Simulation summary

[r2SCAN molecular dynamics] bare TiN(100) modified by O replacing N (2.8 per square nanometre), recoil ejection of Ti from the surface, kick along the outward normal to Ti, 3 Ti-N and 2 Ti-O bonds to the surface, 0.22 Å below the highest atom, 0.71 nm² cell at 0 K, one trajectory at 8.224 eV recoil: force pulling the Ti atom back toward the surface at 9.3 fs = 2.13 eV/Å, force pulling the Ti atom back toward the surface at 19.67 fs = 3.27 eV/Å, force pulling the Ti atom back toward the surface at 29.48 fs = 3.41 eV/Å, force pulling the Ti atom back toward the surface at 43.69 fs = 2.78 eV/Å, force pulling the Ti atom back toward the surface at 60.44 fs = 1.39 eV/Å, force pulling the Ti atom back toward the surface at 82.9 fs = 0.95 eV/Å